Simulation summary

BaIn (space group Cmcm) by HSE06 + SOC -> undoped electrical conductivity over relaxation time along the c axis at 300 K 110 ×10¹⁸ per Ω m s, undoped electrical conductivity over relaxation time along the c axis at 600 K 110 ×10¹⁸ per Ω m s, undoped electrical conductivity over relaxation time along the c axis at 900 K 110 ×10¹⁸ per Ω m s
KAs₄O₆(N₃) (space group P6/mmm), electron carriers by r2SCAN + SOC -> thermopower S with 1e+18 carriers/cm³ at 600 K -505 μV/K, thermopower S with 1e+19 carriers/cm³ at 600 K -310 μV/K, thermopower S with 1e+20 carriers/cm³ at 600 K -146 μV/K, thermopower S with 1e+21 carriers/cm³ at 600 K -90 μV/K